First-principles data

LaIrPdSi₂ (I4̄m2) by r2SCAN meta-GGA -> mean net atomic charge of La from Bader analysis 1.57 e, mean net atomic charge of Ir from Bader analysis -1.41 e, mean net atomic charge of Pd from Bader analysis -0.70 e, mean net atomic charge of Si from Bader analysis 0.27 e
Ni₆Zn₂Ge (P6̄2m) by r2SCAN meta-GGA -> mean atoms-in-molecules (AIM) basin volume for Ni 11.4 Å³, mean atoms-in-molecules (AIM) basin volume for Zn 11.0 Å³, mean atoms-in-molecules (AIM) basin volume for Ge 12.0 Å³